{"compound": "Pt-Al compound PtAl2", "space_group": "Fm-3m, no. 225", "system": "C1 (fluorite) structure, fully relaxed tensile deformation in the [110] direction", "method": "r2SCAN", "remark": "past the peak, where the crystal may have given way; past the first instability in r2SCAN", "d(Pt–Al) of the most stretched bond at tensile strain ε = 22.5% [Å]": 2.875}